* B2 Fe1 Os2 Zr1 in Cmmm, two-up, one-down spin sequence: DFT-HSE06 magnetization M 0.15 μB/atom
* Ba4NiBiO8 in Cmmm, +1.5% uniaxial strain along [001]: DFT-PBEsol average volume per atom 15.8 Å³ per atom
* Al2 Cu1 Ni1 in Imm2, (001)-plane biaxial strain: +3%, cell clamped out of plane: PET-OMat-S (machine-learned potential) strain energy Es 21.57 meV per atom, mean in-plane stress σ∥ (positive = tensile) 8.230 GPa
* Ni1 O2 Zn1 in Pmmm: DFT-PBEsol G_VRH 75.17 GPa, VRH-averaged elastic modulus E 200.8 GPa, frequency of the highest optical mode at Γ in the computed cell 530.4 1/cm, largest local spin magnetic moment μ_spin 1.331 Bohr magnetons, isotropic Poisson ratio (VRH) 0.336, polycrystalline longitudinal sound velocity 6.577 km s⁻¹